Simulation summary

| Crystal | Symmetry | Case | Method | Remark | Result | observed |
|---|---|---|---|---|---|---|
| Sn4TiS4Se6 | P3m1, #156 | biaxially strained by +1.5% in the (0001) plane | vdW-DF3-opt1 | - | volume per atom 24.1 Å³/atom | - |
| Ca2ZnH3O3F3 | Cm, #8 | - | WC | doubtful: it includes the strain energy of another functional's geometry | formation energy from the elements -2.34 eV/atom | - |
| RbGeSbBr6 | P312, #149 | uniaxially strained by +1% along [0001] | optB88-vdW | doubtful: it relaxed to a cell whose proportions differ from the given one's by over 8% | computed smallest direct gap 2.649 eV | - |
| Zn2STe | P3m1, #156 | biaxially strained by +2.4% in the (11-20) plane | Stillinger-Weber (force field) | - | softest optical mode frequency at q = 0 (negative if unstable) 28.54 cm⁻¹ | - |
| TiTa3C2 | P3m1, #156 | - | PBEsol+SOC | - | D(E) averaged from about 0.2 eV below to about 0.2 eV above EF 0.583 states/eV per atom | - |
| LaAu2Zn2 | I4/mmm, #139 | uniaxially strained by +1.5% along [001] | r²SCAN | - | lattice constant a 4.152 Å; cell length c 12.11 Å; density ρ 10.55 g/cm³; mean NN distance 2.756 Å; d_min(La–first shell) 3.258 Å; largest La–ligand distance in the first coordination shell 3.258 Å | - |
| V2O5 | C2/m | on the lattice of Nb2O5 | PBEsol | doubtful | computed VBM–CBM gap 0.85 eV | unstrained V2O5 (Pmmn): band gap 2.2 eV |
| InGaAsSb | Pmm2, #25 | uniaxially strained by -3% along [100] | PBEsol | - | softest optical mode frequency at q = 0 (negative if unstable) 29.36 cm⁻¹ | - |